[a model fitted to full electron-phonon transport (PBEsol, on bands fitted to HSE06's)] CsErO2 (P6_3/mmc, no. 194): peak directionally averaged thermoelectric power factor for holes, predicted by a model fit to full matrix elements = 2.1 μW/(cm K²)